DFT results

GGA-PBEsol run on Zr₃MoC₄ (space group I4/mmm) finished: DOS near E_F (about ±0.2 eV) = 0.359 states/eV per atom, Voigt–Reuss–Hill shear modulus = 183.9 GPa, E_VRH = 447.4 GPa, C11 = 563.6 GPa, C12 = 114.5 GPa, C13 = 113.7 GPa